Computed values

Q: What does r²SCAN give for Sc$_{2}$GeO$_{5}$ (C2/c, no. 15) (under uniaxial strain of +2% in the [010] direction)?
A: The static dielectric constant is 11.3.

Q: What does GAM give for ordered CuAl$_{0.5}$Ga$_{0.5}$O$_{2}$ (R$\bar{3}$m, no. 166)?
A: The static dielectric constant is 10.1.